First-principles data

According to HSE06, tetragonal MgCd2S2Te (I-4m2) has a computed smallest direct gap of 1.834 eV.
According to PET-MAD-S 1.6+D3(BJ) (machine-learned potential), trigonal Ca2BaSb2 (P-3m1) (remark: without LO-TO splitting) has a highest zone-center phonon of 191 cm-1.